Simulation summary

Sr2Zn7In (space group P-4m2)
functional: DFT-r2SCAN
average QTAIM atomic volume of Sr: 19.6 Å3
average QTAIM atomic volume of Zn: 20.6 Å3
average QTAIM atomic volume of In: 25.5 Å3

KBePuSe3 (space group P21/m)
functional: r2SCAN+rVV10
average QTAIM atomic volume of K: 21.3 Å3
average QTAIM atomic volume of Be: 2.6 Å3
average QTAIM atomic volume of Pu: 21.4 Å3
average QTAIM atomic volume of Se: 38.3 Å3